| crystal | space group | functional | remark | enthalpy of formation [eV per atom] |
|---|---|---|---|---|
| SnZn2AuSr | No. 44 | N12 | - | -0.3 |
| Mg4SrBa | No. 44 | TM | doubtful: it includes the strain energy of another functional's geometry | 0.0 |
| La2CF2 | No. 164 | RPA@r2SCAN | - | -2.4 |
| Sr2PbS3 | P-3m1 | r2SCAN+SOC | - | -1.8 |
| Nb5Sn | Cmmm | vdW-DF3-opt1 | doubtful: it includes the strain energy of another functional's geometry | -0.1 |
| KCuS | Pnma | rev-vdW-DF2 | doubtful: it includes the strain energy of another functional's geometry | -0.8 |
| CoZrGe | No. 129 | r²SCAN | - | -0.7 |
| SnSiGe2 | No. 156 | GGA-PBEsol | - | 0.1 |
| AgPtY2 | No. 38 | BEEF-vdW | - | -0.8 |
| AlGaScN3 | No. 156 | DFT-LDA | doubtful: it includes the strain energy of another functional's geometry | -1.4 |
| SnBiTlHgBr4 | No. 8 | WC | doubtful: it includes the strain energy of another functional's geometry | -0.6 |
| MoZr3Hf2N6 | No. 189 | SevenNet-l3i5 (machine-learned potential) | - | -1.4 |
| PtSrAs | No. 187 | GGA-PBEsol | - | -1.0 |
| Cd2SSe | No. 122 | PET-MAD-S 1.6 (machine-learned potential) | - | -0.8 |
| Ga3In3As2Sb4 | No. 156 | r²SCAN | - | -0.2 |
| Co4RhTa | No. 216 | DFT-LDA | doubtful: it includes the strain energy of another functional's geometry | -0.2 |